Calculated properties

Task: estimate the transition-state theory on optB88-vdW//r²SCAN+rVV10 result for the reaction SiMe3(NHSiMe3) → hmds* + H* (by N-H scission, opening one of the surface's Si-O bonds; SiMe3(NHSiMe3) = hexamethyldisilazane) on amorphous SiO2 film surface with an areal OH density of 4.1/nm² (1.45 nm² supercell, gas pressure 10 Pa) (remark: r2SCAN+rVV10 missed its lab check on sticking probabilities; one patch of a glass that a learned potential made; the adsorbed and transition states count from slightly different forms of the surface; the slab has a lower form; with estimated vibrations).
Answer: log10 k_fwd (k_fwd in s⁻¹, adsorbed reactant) at 250 °C -1.0